r2SCAN predicts that VRhGa in P6̄2m, no. 189 has a density of states at the Fermi level of 0.21 per eV per atom.
r2SCAN gives Y₁₂Ni₆Si in Im3̄, no. 204 a net magnetic moment μ of 0.08 μB/atom.
r2SCAN gives ordered Hf₀.₂₅Zr₀.₇₅ in Imm2, no. 44 an ε′(633 nm) of -3.1 and an imaginary part of the dielectric function at 633 nm of 31.
r2SCAN predicts that La₃Mg₇In₂ in R3̄m, no. 166 has a volume-normalized absorption cross section of a small nanosphere in water (400–700 nm) of 19 μm²/μm³ and a volume-normalized absorption cross section of a small nanosphere in water (700–1350 nm) of 4.1 μm²/μm³.
HSE06 gives Ca₄AsS₂Br in I4/mmm, no. 139 a theoretical Eg^dir of 2.21 eV and a theoretical fundamental gap including spin–orbit effects of 2.08 eV.
HSE06 gives RbEr(SeO3)Cl2 in P21/c (remark: 4f levels left out) a theoretical Eg^dir of 6.02 eV.
HSE06 gives CsCo₄Cl₈ in P3, no. 143 a theoretical Eg^dir of 0.61 eV.
r2SCAN predicts that SrIrPdSi₂ in I4̄m2, no. 119 has a wavelength of the reflectance dip of 450 nm and a reflectance at the dip of 35 %.
r2SCAN gives Ba₂SrF₈ in C2/m, no. 12 a number of electrons in occupied 5p states per Ba atom of 5.9, a band center ε_5p − E_VBM of occupied Ba states of -8.36 eV, a number of electrons in occupied 2p states per F atom of 5.6 and a band center ε_2p − E_VBM of occupied F states of -1.35 eV.
r²SCAN+rVV10 predicts that Sn₃Br₅F in C2/m, no. 12 has a nearest-neighbour bond length d(Sn–F) of 2.25 Å and a nearest-neighbour bond length d(Sn–Br) of 2.66 Å.
r²SCAN+rVV10 predicts that C₁₆H₁₁F₃N₂O₃ in P1̄, no. 2 has a number of electrons in occupied 2p states per N atom of 2.8, a band center ε_2p − E_VBM of occupied N states of -6.06 eV, a number of electrons in occupied 2p states per F atom of 5.2 and a band center ε_2p − E_VBM of occupied F states of -6.35 eV.
r2SCAN gives K3PaSi2O8 in P-3m1 an atomic volume of 16.2 Å3/atom.
r2SCAN gives Hf₂Ni₂Sn in P4₂/mnm, no. 136 a number of electrons in occupied 5d states per Hf atom of 3.2, a band center ε_5d − EF of occupied Hf states of -2.65 eV, a number of electrons in occupied 3d states per Ni atom of 8.8, a band center ε_3d − EF of occupied Ni states of -2.31 eV, a number of electrons in occupied 5s states per Sn atom of 1.3 and a band center ε_5s − EF of occupied Sn states of -8.48 eV.
r²SCAN+rVV10 predicts that CsKGeS3 in C2/m has a formation energy of -1.14 eV atom⁻¹.
r²SCAN+rVV10 predicts that C₁₂H₈CuN₂O₄ in C2/c, no. 15 has an n-type DOS effective mass of 25 mₑ, an effective density of states in the conduction band at room temperature of 3.2e+21 cm^-3, a CB1–CB2 separation within the CBM spin channel of 0.67 eV, a valence band DOS mass of 25 mₑ, an effective density of states in the valence band at room temperature of 3.2e+21 cm^-3 and an E(VB) − E(VB−1) in the spin channel of the valence-band maximum of 0.73 eV.
r2SCAN predicts that Mg₂Rh₃Al₅ in C2/c, no. 15 has a nearest-neighbour bond length d(Rh–Al) of 2.50 Å and a nearest-neighbour bond length d(Mg–Al) of 2.77 Å.